{"formula": "tin sesquioxide", "sg": "No. 148", "xc": "HSE", "theoretical least direct gap [eV]": 3.51, "theoretical band gap with spin-orbit coupling [eV]": 3.21}